PBE+D3(BJ) gives a sheet of BiSbI6 (R3) (1 layer) a harmonic mean of the directional hole effective masses of 1.667 m0.